Simulation summary

compound; symmetry; experiment; method; result
Sc12Ni6Si; Im-3; -; r2SCAN; "calculated density 4.28 g/cm^3; E_hull (compound itself excluded from the hull) 36 meV atom⁻¹; atomization energy per atom 4.64 eV per atom; density of states at the Fermi energy 1.22 per eV per atom"
monoclinic W18O49; -; density = 7.78 g/cm³ (monoclinic, X-ray density); r2SCAN; "calculated density 7.70 g/cm^3; E_hull (compound itself excluded from the hull) -2 meV atom⁻¹; atomization energy per atom 6.52 eV per atom; density of states at the Fermi energy 0.18 per eV per atom"
Co7Pt3; C2/m; -; r2SCAN; "calculated density 13.32 g/cm^3; E_hull (compound itself excluded from the hull) 41 meV atom⁻¹; atomization energy per atom 5.09 eV per atom; density of states at the Fermi energy 0.70 per eV per atom"
AgMg2AlSe4; I-42m; -; r2SCAN+rVV10; "calculated density 4.12 g/cm^3; E_hull (compound itself excluded from the hull) 10 meV atom⁻¹; atomization energy per atom 3.75 eV per atom"
TiS; P-6m2; TiS (P63/mmc): density = 4.57 g/cm³ (x-ray); r2SCAN+rVV10; "calculated density 4.51 g/cm^3; E_hull (compound itself excluded from the hull) -149 meV atom⁻¹; atomization energy per atom 5.69 eV per atom; density of states at the Fermi energy 0.14 per eV per atom"
half-Heusler TiFeSb; -; -; r2SCAN+rVV10; "calculated density 7.03 g/cm^3; E_hull (compound itself excluded from the hull) 24 meV atom⁻¹; atomization energy per atom 4.57 eV per atom; density of states at the Fermi energy 0.40 per eV per atom"
Pb3S2Cl2; C2/m; -; optB86b-vdW; "calculated density 5.67 g/cm^3; E_hull (compound itself excluded from the hull) 91 meV atom⁻¹"
SrNi6Ge4; P-6m2; -; r2SCAN; "calculated density 7.92 g/cm^3; E_hull (compound itself excluded from the hull) 57 meV atom⁻¹; atomization energy per atom 4.45 eV per atom; density of states at the Fermi energy 0.49 per eV per atom"
TlBiTe2; R-3m; density = 8.15 g/cm³ (X-ray density); r2SCAN; "calculated density 7.78 g/cm^3; E_hull (compound itself excluded from the hull) -40 meV atom⁻¹; atomization energy per atom 2.58 eV per atom"
ZnMoN2; P63mc; -; r2SCAN; "calculated density 7.49 g/cm^3; E_hull (compound itself excluded from the hull) 8 meV atom⁻¹; atomization energy per atom 4.60 eV per atom"
Ag2S; Cmcm; Ag2S (P21/c): density = 7317 kg/m³ (298 K), cohesive energy = 3.03 eV per atom (heats of formation); r2SCAN+rVV10; "calculated density 7.09 g/cm^3; E_hull (compound itself excluded from the hull) -46 meV atom⁻¹; atomization energy per atom 3.25 eV per atom"
TlAgO2; R-3m; -; r2SCAN; "calculated density 8.78 g/cm^3; E_hull (compound itself excluded from the hull) -8 meV atom⁻¹; atomization energy per atom 3.21 eV per atom"
Ta2Mo2O11; R-3m; -; r2SCAN+D4; "calculated density 5.23 g/cm^3; E_hull (compound itself excluded from the hull) 1 meV atom⁻¹"
Sr3Ga2P4; C2/c; density = 3.931 g/cm³ (monoclinic, single crystal, 200 K, X-ray density); r2SCAN+rVV10; "calculated density 3.94 g/cm^3; E_hull (compound itself excluded from the hull) -15 meV atom⁻¹; atomization energy per atom 3.96 eV per atom"
AgCuSnTe3; P2_1/m; -; r2SCAN+rVV10; "calculated density 7.15 g/cm^3; E_hull (compound itself excluded from the hull) 84 meV atom⁻¹; atomization energy per atom 3.13 eV per atom; density of states at the Fermi energy 0.46 per eV per atom"
Zr4C3; C2/m; -; r2SCAN; "calculated density 6.38 g/cm^3; E_hull (compound itself excluded from the hull) 116 meV atom⁻¹; atomization energy per atom 7.32 eV per atom; density of states at the Fermi energy 0.32 per eV per atom"
La4C5Cl2; C2/m; -; r2SCAN; "calculated density 4.98 g/cm^3; E_hull (compound itself excluded from the hull) 13 meV atom⁻¹; atomization energy per atom 6.16 eV per atom; density of states at the Fermi energy 0.36 per eV per atom"
half-Heusler LiAlSi; -; -; r2SCAN; "calculated density 1.99 g/cm^3; E_hull (compound itself excluded from the hull) -102 meV atom⁻¹; atomization energy per atom 3.53 eV per atom"
SrSc2Te4; Pnma; -; r2SCAN; "calculated density 5.24 g/cm^3; E_hull (compound itself excluded from the hull) 0 meV atom⁻¹; atomization energy per atom 4.32 eV per atom"
Sr2Ge; Fm-3m; -; r2SCAN; "calculated density 3.68 g/cm^3; E_hull (compound itself excluded from the hull) 7 meV atom⁻¹; atomization energy per atom 3.13 eV per atom"
Sr2AmZrO6; P4/mmm; -; r2SCAN; "calculated density 6.54 g/cm^3; E_hull (compound itself excluded from the hull) 132 meV atom⁻¹; atomization energy per atom 6.07 eV per atom"
Zr2C; R-3m; -; vdW-DF-cx; "calculated density 6.39 g/cm^3; E_hull (compound itself excluded from the hull) 18 meV atom⁻¹; density of states at the Fermi energy 0.51 per eV per atom"
VTe5; Cmcm; -; r2SCAN+rVV10; "calculated density 6.03 g/cm^3; E_hull (compound itself excluded from the hull) 73 meV atom⁻¹; atomization energy per atom 3.11 eV per atom; density of states at the Fermi energy 0.12 per eV per atom"
Ca5Ag2Bi; I4/mcm; -; r2SCAN; "calculated density 4.26 g/cm^3; E_hull (compound itself excluded from the hull) 25 meV atom⁻¹; atomization energy per atom 2.80 eV per atom; density of states at the Fermi energy 0.50 per eV per atom"